At the HISS level, a (101)-oriented V5Cr4Ni surface (space group P4/mmm) (slab thickness = 5.7 Å) shows a work function Φ of 3.6 eV.

At the r2SCAN+SOC level, a (100)-oriented CaPtAuAl2 surface (space group P4/nmm) (slab thickness = 6.4 Å) shows a work function Φ of 4.0 eV.

According to HSE06 hybrid DFT, a (110)-oriented ScZr2Zn3 surface (space group P4/mmm) (slab thickness = 9.3 Å) has a work function Φ of 4.1 eV.

At the DFT-LDA level, a (11-20)-oriented Zr2Nb2C3 surface (space group R-3m) (slab thickness = 8.0 Å) shows a work function Φ of 3.2 eV.